amorphous SiO2 with 4.1 OH/nm², reaction O-H* + Ru(EtCp)2 → O-Ru(EtCp)* + EtCpH (Ru(EtCp)2 = bis(ethylcyclopentadienyl)ruthenium) at a full inhibitor layer of CF3COOH (bound by CF3COOH + OH* → C2O2F3* + H2O; 3.4 per nm²), less one molecule per cell,, in-plane cell area 1.45 nm² / ωB97M-V//r²SCAN+rVV10 (remark: not checked against measurements; an unconfirmed saddle; one patch of a glass that a learned potential made; the slab has a lower form) / E_TS relative to the separated reactants: 1.93 eV / E_TS − E_IS, with the adsorbed state as initial state (IS): 2.86 eV